r2SCAN + Boltzmann transport predicts that IrZr in Cmcm, No. 63 (remark: this method missed its lab check) has a phonon-limited resistivity at 673 K (along a) of 17.4 μΩ cm, a phonon-limited resistivity at 673 K (along b) of 101 μΩ cm, a phonon-limited resistivity at 673 K (along c) of 34.2 μΩ cm and a phonon-limited resistivity at 673 K (averaged over directions) of 31.0 μΩ cm.
PBEsol + Boltzmann transport predicts that HfCo2Si2 in I4/mmm (remark: the same calculation in r2SCAN missed its lab check) has a phonon-limited resistivity at 673 K (along a) of 47.0 μΩ cm, a phonon-limited resistivity at 673 K (along c) of 19.2 μΩ cm and a phonon-limited resistivity at 673 K (averaged over directions) of 31.7 μΩ cm.
PBEsol + Boltzmann transport predicts that Be2Ta3 in P4/mbm, No. 127 (remark: the same calculation in r2SCAN missed its lab check; the phonons aren't converged; the mean free path is too short for Boltzmann transport to be reliable) has a phonon-limited resistivity at 673 K (along a) of 93.6 μΩ cm, a phonon-limited resistivity at 673 K (along c) of 52.6 μΩ cm and a phonon-limited resistivity at 673 K (averaged over directions) of 74.3 μΩ cm.
PBEsol + Boltzmann transport gives AgPd5P in P4/mmm, No. 123 (remark: the same calculation in r2SCAN missed its lab check) a phonon-limited resistivity at 673 K (along a) of 20.2 μΩ cm, a phonon-limited resistivity at 673 K (along c) of 26.3 μΩ cm and a phonon-limited resistivity at 673 K (averaged over directions) of 21.9 μΩ cm.
RPBE + Boltzmann transport gives L10 CdPt (remark: the same calculation in r2SCAN missed its lab check) a phonon-limited resistivity at 673 K (along a) of 12.7 μΩ cm, a phonon-limited resistivity at 673 K (along c) of 7.29 μΩ cm and a phonon-limited resistivity at 673 K (averaged over directions) of 10.2 μΩ cm.
r2SCAN with spin–orbit coupling + Boltzmann transport gives YRh2Si2 in I4/mmm (remark: the same calculation in r2SCAN missed its lab check) a phonon-limited resistivity at 673 K (along a) of 58.3 μΩ cm, a phonon-limited resistivity at 673 K (along c) of 27.9 μΩ cm and a phonon-limited resistivity at 673 K (averaged over directions) of 42.8 μΩ cm.
r2SCAN + Boltzmann transport gives ScGe in Cmcm, No. 63 (remark: this method missed its lab check) a phonon-limited resistivity at 673 K (along a) of 146 μΩ cm, a phonon-limited resistivity at 673 K (along b) of 79.1 μΩ cm, a phonon-limited resistivity at 673 K (along c) of 26.2 μΩ cm and a phonon-limited resistivity at 673 K (averaged over directions) of 52.1 μΩ cm.
r2SCAN with spin–orbit coupling + Boltzmann transport predicts that B19 WIr in Pmma (remark: the same calculation in r2SCAN missed its lab check) has a phonon-limited resistivity at 673 K (along a) of 36.3 μΩ cm, a phonon-limited resistivity at 673 K (along b) of 30.1 μΩ cm, a phonon-limited resistivity at 673 K (along c) of 32.6 μΩ cm and a phonon-limited resistivity at 673 K (averaged over directions) of 32.8 μΩ cm.
r2SCAN with spin–orbit coupling + Boltzmann transport predicts that B19 IrMo in Pmma, No. 51 (remark: the same calculation in r2SCAN missed its lab check; the phonons aren't converged) has a phonon-limited resistivity at 673 K (along a) of 33.7 μΩ cm, a phonon-limited resistivity at 673 K (along b) of 29.8 μΩ cm, a phonon-limited resistivity at 673 K (along c) of 31.8 μΩ cm and a phonon-limited resistivity at 673 K (averaged over directions) of 31.7 μΩ cm.
r2SCAN + Boltzmann transport predicts that tetragonal Mo5Si3 (remark: this method missed its lab check; the mean free path is too short for Boltzmann transport to be reliable) has a phonon-limited resistivity at 673 K (along a) of 100 μΩ cm, a phonon-limited resistivity at 673 K (along c) of 116 μΩ cm and a phonon-limited resistivity at 673 K (averaged over directions) of 105 μΩ cm.
r2SCAN + Boltzmann transport predicts that Be2Nb3 in P4/mbm, No. 127 (remark: this method missed its lab check; the mean free path is too short for Boltzmann transport to be reliable) has a phonon-limited resistivity at 673 K (along a) of 116 μΩ cm, a phonon-limited resistivity at 673 K (along c) of 67.6 μΩ cm and a phonon-limited resistivity at 673 K (averaged over directions) of 93.5 μΩ cm.
r2SCAN + Boltzmann transport gives C40 TaSi2 in P6222 (remark: this method missed its lab check) a phonon-limited resistivity at 673 K (along a) of 96.3 μΩ cm, a phonon-limited resistivity at 673 K (along c) of 53.4 μΩ cm and a phonon-limited resistivity at 673 K (averaged over directions) of 76.0 μΩ cm.
r2SCAN with spin–orbit coupling + Boltzmann transport predicts that Ru2YSi2 in I4/mmm, No. 139 (remark: the same calculation in r2SCAN missed its lab check) has a phonon-limited resistivity at 673 K (along a) of 46.4 μΩ cm, a phonon-limited resistivity at 673 K (along c) of 28.4 μΩ cm and a phonon-limited resistivity at 673 K (averaged over directions) of 38.3 μΩ cm.
RPBE + Boltzmann transport predicts that Mo2CoB2 in Immm (remark: the same calculation in r2SCAN missed its lab check) has a phonon-limited resistivity at 673 K (along a) of 57.9 μΩ cm, a phonon-limited resistivity at 673 K (along b) of 42.6 μΩ cm, a phonon-limited resistivity at 673 K (along c) of 74.8 μΩ cm and a phonon-limited resistivity at 673 K (averaged over directions) of 55.4 μΩ cm.
r2SCAN + Boltzmann transport predicts that HfNi2Si2 in I4/mmm (remark: this method missed its lab check) has a phonon-limited resistivity at 673 K (along a) of 37.3 μΩ cm, a phonon-limited resistivity at 673 K (along c) of 20.1 μΩ cm and a phonon-limited resistivity at 673 K (averaged over directions) of 29.0 μΩ cm.
RPBE + Boltzmann transport predicts that CaCu5-type SrCu5 in P6/mmm (remark: the same calculation in r2SCAN missed its lab check) has a phonon-limited resistivity at 673 K (along a) of 30.5 μΩ cm, a phonon-limited resistivity at 673 K (along c) of 13.8 μΩ cm and a phonon-limited resistivity at 673 K (averaged over directions) of 21.7 μΩ cm.